Simulation summary

Task: estimate the r2SCAN on r2SCAN+rVV10 geometries result for a surface Si atom (bonded to 3 Si, and to O of the adsorbate; level with the adsorbate-free surface's top heavy atom) beside reacted HCOOH (turned into CH3O2 (with H from the slab, on Si)) on Si(100)-(2×1), with one H on each dimer atom (coverage 0.85 per nm²) (remark: other products may be lower).
Answer: Bader charge of Si (ground state) 0.87 e and Bader charge of Si (with the core hole, counting its charge) -0.27 e